Simulation summary

1. α-quartz GeO2 (space group P3121), F on O's site next to a vacancy of Ge, charge 0, spin 1/2, about C1 symmetry, nucleus: Ge with 4 O at 1.74 to 1.77 Å, 1.77 Å from the atom with the most spin: DD-PBE0 on HSE06 geometries (remark: the isotropic part lacks core polarization) isotropic ⁷³Ge hyperfine constant 26.5 MHz, b(⁷³Ge) (hyperfine tensor with A∥ = a + 2b) -0.65 MHz
2. diamond-cubic germanium (space group Fd-3m, No. 227), P-vacancy complex, at the measured lattice, charge -2, spin 1/2, about Cs symmetry, nucleus: Ge with 4 Ge at 2.45 to 2.49 Å, 4.33 Å from the atom with the most spin, mean of 2 alike: HSE (remark: probably depends on the cell's size; sensitive to the k-mesh; the isotropic part lacks core polarization) isotropic ⁷³Ge hyperfine constant -9.90 MHz, b(⁷³Ge) (hyperfine tensor with A∥ = a + 2b) -2.19 MHz